Simulation summary

Task: estimate the PBEsol on HSE06 geometries result for a vacancy–Nb defect pair (VO–NbHf) in monoclinic hafnium oxide (P2_1/c) (charge 0, spin 1/2, on the O site with 4 Hf at a mean 2.20 Å, about C1 symmetry, nucleus: Hf with 6 O at 2.06 to 2.19 Å, 3.35 Å from the atom with the most spin) (remark: hardly checked against measurements for such a metal; the isotropic part lacks core polarization).
Answer: ¹⁷⁷Hf isotropic hyperfine parameter a_iso -14.0 MHz and ¹⁷⁷Hf dipolar HFC A_dip (A∥ = A_iso + 2A_dip) -1.28 MHz